## magnesium iron chromium oxide (Mg₃Fe₉Cr₄O₂₄) (space group P1)
r2SCAN results
mean atomic volume: 11 A^3/atom